First-principles data

## Si, Sn substitutional (Sn<sub>Si</sub>), in its lowest form at each charge
HSE06 results
change in formation energy at a hydrostatic volume change of -1.5% (charge 0): 108 meV
change in formation energy at a hydrostatic volume change of +1.5% (charge 0): -105 meV
change in formation energy at -2% biaxial strain in the (001) plane (charge 0): 180 meV
change in formation energy at +2% biaxial strain in the (001) plane (charge 0): -177 meV
change in formation energy at -1% strain under uniaxial stress along [110] (charge 0): 42 meV
change in formation energy at +1% strain under uniaxial stress along [110] (charge 0): -42 meV

## monoclinic HfO<sub>2</sub>, pair made of N incorporated on the O sublattice and an interstitial Cu atom (N<sub>O</sub>–Cu<sub>i</sub>), in its lowest form at each charge
HSE06 results
remark: not checked against measurements
change in formation energy at a hydrostatic volume change of -1.5% (charge +2, Fermi level at the valence band top): 132 meV
change in formation energy at a hydrostatic volume change of +1.5% (charge +2, Fermi level at the valence band top): -160 meV
change in formation energy at -2% biaxial strain in the (001) plane (charge +2, Fermi level at the valence band top): 299 meV
change in formation energy at +2% biaxial strain in the (001) plane (charge +2, Fermi level at the valence band top): -346 meV
change in formation energy at -1% strain under uniaxial stress along [100] (charge +2, Fermi level at the valence band top): 57 meV
change in formation energy at +1% strain under uniaxial stress along [100] (charge +2, Fermi level at the valence band top): -64 meV

## AlN, pair made of C incorporated on the N sublattice and a N vacancy (C<sub>N</sub>–V<sub>N</sub>), in its lowest form at each charge
HSE06 results
remark: not checked against measurements
change in formation energy at a hydrostatic volume change of -1.5% (charge 0): 49 meV
change in formation energy at a hydrostatic volume change of +1.5% (charge 0): -60 meV
change in formation energy at -2% biaxial strain in the (001) plane (charge 0): 125 meV
change in formation energy at +2% biaxial strain in the (001) plane (charge 0): -219 meV
change in formation energy at -1% strain under uniaxial stress along [100] in the most favourable orientation (charge 0): 18 meV
change in formation energy at +1% strain under uniaxial stress along [100] in the most favourable orientation (charge 0): -39 meV

## β-Ga<sub>2</sub>O<sub>3</sub> in C2/m, Cr incorporated on the Ga sublattice (Cr<sub>Ga</sub>), in its lowest form at each charge
HSE06 results
remark: the supercell may bias an open shell's anisotropy; not checked against measurements
change in formation energy at a hydrostatic volume change of -1.5% (charge 0): 2 meV
change in formation energy at a hydrostatic volume change of +1.5% (charge 0): -2 meV
change in formation energy at -2% biaxial strain in the (001) plane (charge 0): 0 meV
change in formation energy at +2% biaxial strain in the (001) plane (charge 0): -7 meV
change in formation energy at -1% strain under uniaxial stress along [100] (charge 0): 2 meV
change in formation energy at +1% strain under uniaxial stress along [100] (charge 0): -1 meV

## 4H-SiC, pair made of an interstitial F atom and an interstitial O atom (F<sub>i</sub>–O<sub>i</sub>), in its lowest form at each charge
HSE06 results
remark: not checked against measurements
change in formation energy at a hydrostatic volume change of -1.5% (charge -1, Fermi level at the valence band top): 359 meV
change in formation energy at a hydrostatic volume change of +1.5% (charge -1, Fermi level at the valence band top): -349 meV
change in formation energy at -2% biaxial strain in the (001) plane (charge -1, Fermi level at the valence band top): 325 meV
change in formation energy at +2% biaxial strain in the (001) plane (charge -1, Fermi level at the valence band top): -488 meV
change in formation energy at -1% strain under uniaxial stress along [100] in the most favourable orientation (charge -1, Fermi level at the valence band top): -22 meV
change in formation energy at +1% strain under uniaxial stress along [100] in the most favourable orientation (charge -1, Fermi level at the valence band top): -131 meV

## InGaZnO4 in P2/m, Li on Zn's site next to interstitial F, with its cations ordered, in its lowest form at each charge
HSE06 results
remark: the supercell may bias an open shell's anisotropy; not checked against measurements
change in formation energy at a hydrostatic volume change of -1.5% (charge -1, Fermi level at the valence band top): 106 meV
change in formation energy at a hydrostatic volume change of +1.5% (charge -1, Fermi level at the valence band top): -118 meV
change in formation energy at -2% biaxial strain in the (001) plane (charge -1, Fermi level at the valence band top): 433 meV
change in formation energy at +2% biaxial strain in the (001) plane (charge -1, Fermi level at the valence band top): -442 meV
change in formation energy at -1% strain under uniaxial stress along [100] (charge -1, Fermi level at the valence band top): 66 meV
change in formation energy at +1% strain under uniaxial stress along [100] (charge -1, Fermi level at the valence band top): -64 meV

## monoclinic ZrO2 in P21/c, C on O's site next to interstitial H, in its lowest form at each charge
HSE06 results
remark: not checked against measurements
change in formation energy at a hydrostatic volume change of -1.5% (charge +3, Fermi level at the valence band top): 196 meV
change in formation energy at a hydrostatic volume change of +1.5% (charge +3, Fermi level at the valence band top): -191 meV
change in formation energy at -2% biaxial strain in the (001) plane (charge +3, Fermi level at the valence band top): -232 meV
change in formation energy at +2% biaxial strain in the (001) plane (charge +3, Fermi level at the valence band top): -57 meV
change in formation energy at -1% strain under uniaxial stress along [100] (charge +3, Fermi level at the valence band top): 63 meV
change in formation energy at +1% strain under uniaxial stress along [100] (charge +3, Fermi level at the valence band top): -57 meV

## GaN, pair made of an interstitial F atom and an interstitial F atom (F<sub>i</sub>–F<sub>i</sub>), in its lowest form at each charge
HSE06 results
remark: not checked against measurements
change in formation energy at a hydrostatic volume change of -1.5% (charge -1, Fermi level at the valence band top): 306 meV
change in formation energy at a hydrostatic volume change of +1.5% (charge -1, Fermi level at the valence band top): -295 meV
change in formation energy at -2% biaxial strain in the (001) plane (charge -1, Fermi level at the valence band top): 251 meV
change in formation energy at +2% biaxial strain in the (001) plane (charge -1, Fermi level at the valence band top): -394 meV
change in formation energy at -1% strain under uniaxial stress along [100] in the most favourable orientation (charge -1, Fermi level at the valence band top): -5 meV
change in formation energy at +1% strain under uniaxial stress along [100] in the most favourable orientation (charge -1, Fermi level at the valence band top): -86 meV

## theta-Al<sub>2</sub>O<sub>3</sub>, Hf incorporated on the Al sublattice (Hf<sub>Al</sub>), in its lowest form at each charge
HSE06 results
remark: not checked against measurements
change in formation energy at a hydrostatic volume change of -1.5% (charge -1, Fermi level at the valence band top): 249 meV
change in formation energy at a hydrostatic volume change of +1.5% (charge -1, Fermi level at the valence band top): -247 meV
change in formation energy at -2% biaxial strain in the (001) plane (charge -1, Fermi level at the valence band top): 560 meV
change in formation energy at +2% biaxial strain in the (001) plane (charge -1, Fermi level at the valence band top): -571 meV
change in formation energy at -1% strain under uniaxial stress along [100] (charge -1, Fermi level at the valence band top): 104 meV
change in formation energy at +1% strain under uniaxial stress along [100] (charge -1, Fermi level at the valence band top): -101 meV

## alpha-quartz SiO2 in P3221, As on Si's site next to interstitial F, in its lowest form at each charge
HSE06 results
remark: the supercell may bias an open shell's anisotropy; not checked against measurements
change in formation energy at a hydrostatic volume change of -1.5% (charge +1, Fermi level at the valence band top): 13 meV
change in formation energy at a hydrostatic volume change of +1.5% (charge +1, Fermi level at the valence band top): -5 meV
change in formation energy at -2% biaxial strain in the (001) plane (charge +1, Fermi level at the valence band top): 38 meV
change in formation energy at -1% strain under uniaxial stress along [100] in the most favourable orientation (charge +1, Fermi level at the valence band top): -8 meV
change in formation energy at +1% strain under uniaxial stress along [100] in the most favourable orientation (charge +1, Fermi level at the valence band top): -10 meV

## MgO, pair made of an O vacancy and an O vacancy (V<sub>O</sub>–V<sub>O</sub>), in its lowest form at each charge
HSE06 results
remark: not checked against measurements
change in formation energy at a hydrostatic volume change of -1.5% (charge 0): 60 meV
change in formation energy at a hydrostatic volume change of +1.5% (charge 0): -68 meV
change in formation energy at -2% biaxial strain in the (001) plane in the most favourable orientation (charge 0): 72 meV
change in formation energy at +2% biaxial strain in the (001) plane in the most favourable orientation (charge 0): -154 meV
change in formation energy at -1% strain under uniaxial stress along [110] in the most favourable orientation (charge 0): 23 meV
change in formation energy at +1% strain under uniaxial stress along [110] in the most favourable orientation (charge 0): -32 meV